First-principles data

We ran HSE06 on cobalt replacing lanthanum (Co_La) in A-lanthanum sesquioxide (charge +1, spin 5/2, about C3v symmetry, nucleus: La with 7 O at 2.34 to 2.82 Å, 5.34 Å from the atom with the most spin) (remark: hardly checked against measurements for such a metal; the isotropic part lacks core polarization) and found that its ¹³⁹La A-tensor principal component (smallest in magnitude) is -0.25 MHz, its ¹³⁹La A-tensor principal component (intermediate in magnitude) is -0.65 MHz and its lanthanum-139 principal hyperfine constant A_zz (largest in magnitude) is -0.65 MHz.